DFT results

Compound  System  Theory  Remark  Binding energy (positive if bound) relative to interstitial H 5.8 Å into the amorphous InGaZn4O7, Fermi level at the VBM of amorphous InGaZn4O7 [eV]  Binding energy of H relative to interstitial H at 5.8 Å into the amorphous InGaZn4O7, positive for bound, E_F at the a-InGaZn4O7 midgap [eV]  Binding energy (positive if bound) relative to interstitial H 5.8 Å into the amorphous InGaZn4O7, Fermi level at the CBM of amorphous InGaZn4O7 [eV]
Al on Zn's site with added H near the interface of amorphous HfO2 on amorphous InGaZn4O7  6.8 Å into the amorphous InGaZn4O7 from interface 1  hybrid DFT (HSE06)  one site in one model; not checked against measurements  -0.14  -0.14  -0.14